First-principles data

With at 0 K, the Pockels tensor, we obtain for Cd(OH)Br (P21/c) a maximum clamped Pockels coefficient r^S of 0.00 pm/V, a constant-strain n³r normalised by the permittivity along the field for the most favourable direction of 0.00 pm/V and a maximum clamped electro-optic figure of merit n³r of 0.00 pm/V.
Calculations on Pd3Hg (I4/mmm, No. 139) with isotropic Eliashberg theory in r2SCAN yield an isotropic Eliashberg Tc (r2SCAN) of 0.0 K.